Calculated properties

Crystal	Space group	Functional	Stabilisation energy of spiral magnetic order with respect to the lowest-energy collinear order [meV per magnetic atom]	Twist rate of the spin spiral [° per nm]	Deviation from collinearity of the nearest mutually rotated spins in the spin spiral [deg]	Fractional lowering of the spin-twist energy by competing exchange [%]
FeNiIr2	I-4m2	r²SCAN	0.0	0	0.00	40